Simulation summary

With mBJ, we obtain for KCu3Se2 [P-3m1] (on the lattice of RbCu3Se2) a calculated energy gap of 2.01 eV.
With HSE06+D3, we obtain for BaZnAsI [R-3m] a calculated energy gap of 1.04 eV.
Calculations on Cd2HgZnS4 [P-4m2] with DFT (PBEsol) yield a calculated energy gap of 0.67 eV.
With DFT (r2SCAN), we obtain for Sn2Pb5Si [R3m] a calculated energy gap of 0.00 eV.
With DFT (PBEsol), we obtain for Sn5S2Te3 [Cm] a calculated energy gap of 0.00 eV.
With rSCAN, we obtain for TiIrRhIn [I-4m2] a calculated energy gap of 0.00 eV.
Calculations on Ta10MoW [C2/m] (+0.75% biaxial strain in the (001) plane) with DFT-LDA yield a calculated energy gap of 0.00 eV.
With TM, we obtain for ScHf4Ti [Amm2] (-1.2% biaxial strain in the (100) plane) a calculated energy gap of 0.00 eV.